DFT results

* TaCo2B4 [Immm]: r2SCAN calculated electronic band gap 0.00 eV
* NiBe8B [R3m]: r2SCAN ρ_calc 3.02 g/cc, crystal binding energy relative to isolated atoms 4.09 eV/atom, N(EF) 0.18 per eV per atom